Computed values

| Formula | Symmetry | Functional | Result |
|---|---|---|---|
| PrSF | P4/nmm | r²SCAN | Pr c-axis RMS displacement at 298 K 0.076 Å; rms displacement of Pr perpendicular to c at 298 K 0.068 Å; S c-axis RMS displacement at 298 K 0.081 Å; rms displacement of S perpendicular to c at 298 K 0.077 Å; F c-axis RMS displacement at 298 K 0.087 Å; rms displacement of F perpendicular to c at 298 K 0.093 Å |
| ordered Sn0.125Ge0.875Te | R3m, no. 160 | r2SCAN+rVV10 | Sn c-axis RMS displacement at 298 K 0.113 Å; rms displacement of Sn perpendicular to c at 298 K 0.113 Å; Ge c-axis RMS displacement at 298 K 0.119 Å; rms displacement of Ge perpendicular to c at 298 K 0.121 Å; Te c-axis RMS displacement at 298 K 0.113 Å; rms displacement of Te perpendicular to c at 298 K 0.102 Å |
| MgGaCrS4 | Imma, no. 74 | r²SCAN | Mg a-axis RMS displacement at 298 K 0.095 Å; square root of the b-axis mean-square displacement of Mg at 298 K 0.093 Å; Mg c-axis RMS displacement at 298 K 0.092 Å; Ga a-axis RMS displacement at 298 K 0.089 Å; square root of the b-axis mean-square displacement of Ga at 298 K 0.103 Å; Ga c-axis RMS displacement at 298 K 0.096 Å |
| LaNiSn | Pnma, no. 62 | r²SCAN | La a-axis RMS displacement at 298 K 0.089 Å; square root of the b-axis mean-square displacement of La at 298 K 0.088 Å; La c-axis RMS displacement at 298 K 0.100 Å; Ni a-axis RMS displacement at 298 K 0.123 Å; square root of the b-axis mean-square displacement of Ni at 298 K 0.107 Å; Ni c-axis RMS displacement at 298 K 0.104 Å |
| Rb2ZrAs2S6 | P-3, no. 147 | r2SCAN+rVV10 | S c-axis RMS displacement at 298 K 0.140 Å; rms displacement of S perpendicular to c at 298 K 0.142 Å |
| NiCoF4 | Cmmm, no. 65 | r2SCAN+U | Ni a-axis RMS displacement at 298 K 0.081 Å; square root of the b-axis mean-square displacement of Ni at 298 K 0.081 Å; Ni c-axis RMS displacement at 298 K 0.070 Å; Co a-axis RMS displacement at 298 K 0.089 Å; square root of the b-axis mean-square displacement of Co at 298 K 0.077 Å; Co c-axis RMS displacement at 298 K 0.069 Å |
| Cd(H2PO4)2·2H2O | P21/c | r2SCAN+rVV10 | P a-axis RMS displacement at 298 K 0.112 Å; square root of the b-axis mean-square displacement of P at 298 K 0.099 Å; P c-axis RMS displacement at 298 K 0.090 Å; O a-axis RMS displacement at 298 K 0.138 Å; square root of the b-axis mean-square displacement of O at 298 K 0.132 Å; O c-axis RMS displacement at 298 K 0.122 Å |
| AlCrGeO6 | P4_2nm, no. 102 | r2SCAN+U | Al c-axis RMS displacement at 298 K 0.052 Å; rms displacement of Al perpendicular to c at 298 K 0.060 Å; Cr c-axis RMS displacement at 298 K 0.048 Å; rms displacement of Cr perpendicular to c at 298 K 0.057 Å; Ge c-axis RMS displacement at 298 K 0.049 Å; rms displacement of Ge perpendicular to c at 298 K 0.057 Å |
| MgTi2O4 | I41/a | r2SCAN+U | Mg c-axis RMS displacement at 298 K 0.074 Å; rms displacement of Mg perpendicular to c at 298 K 0.071 Å; Ti c-axis RMS displacement at 298 K 0.066 Å; rms displacement of Ti perpendicular to c at 298 K 0.064 Å; O c-axis RMS displacement at 298 K 0.074 Å; rms displacement of O perpendicular to c at 298 K 0.071 Å |
| Ca2RhSbO6 | P2_1/c, no. 14 | r²SCAN | Sb a-axis RMS displacement at 298 K 0.053 Å; square root of the b-axis mean-square displacement of Sb at 298 K 0.052 Å; Sb c-axis RMS displacement at 298 K 0.053 Å; O a-axis RMS displacement at 298 K 0.078 Å; square root of the b-axis mean-square displacement of O at 298 K 0.079 Å; O c-axis RMS displacement at 298 K 0.081 Å |
| Sr3YCr2O8 | P1, no. 1 | r2SCAN+U | Cr a-axis RMS displacement at 298 K 0.053 Å; square root of the b-axis mean-square displacement of Cr at 298 K 0.053 Å; Cr c-axis RMS displacement at 298 K 0.065 Å; O a-axis RMS displacement at 298 K 0.084 Å; square root of the b-axis mean-square displacement of O at 298 K 0.086 Å; O c-axis RMS displacement at 298 K 0.081 Å |
| Ba5Ti2N6 | P-1, no. 2 | r²SCAN | N a-axis RMS displacement at 298 K 0.120 Å; square root of the b-axis mean-square displacement of N at 298 K 0.111 Å; N c-axis RMS displacement at 298 K 0.114 Å |
| BaVN2 | Cmce | r²SCAN | N a-axis RMS displacement at 298 K 0.100 Å; square root of the b-axis mean-square displacement of N at 298 K 0.107 Å; N c-axis RMS displacement at 298 K 0.091 Å |
| Rb2NaMnO4 | P2_1/m, no. 11 | r2SCAN+U | Rb a-axis RMS displacement at 298 K 0.160 Å; square root of the b-axis mean-square displacement of Rb at 298 K 0.147 Å; Rb c-axis RMS displacement at 298 K 0.124 Å; Na a-axis RMS displacement at 298 K 0.120 Å; square root of the b-axis mean-square displacement of Na at 298 K 0.124 Å; Na c-axis RMS displacement at 298 K 0.119 Å |
| Cu3ScO6 | Cmmm, no. 65 | r²SCAN | Cu a-axis RMS displacement at 298 K 0.057 Å; square root of the b-axis mean-square displacement of Cu at 298 K 0.057 Å; Cu c-axis RMS displacement at 298 K 0.067 Å; Sc a-axis RMS displacement at 298 K 0.140 Å; square root of the b-axis mean-square displacement of Sc at 298 K 0.071 Å; Sc c-axis RMS displacement at 298 K 0.059 Å |
| MnGa2AlS6 | C2/c | r²SCAN | Al a-axis RMS displacement at 298 K 0.094 Å; square root of the b-axis mean-square displacement of Al at 298 K 0.087 Å; Al c-axis RMS displacement at 298 K 0.091 Å; S a-axis RMS displacement at 298 K 0.106 Å; square root of the b-axis mean-square displacement of S at 298 K 0.092 Å; S c-axis RMS displacement at 298 K 0.087 Å |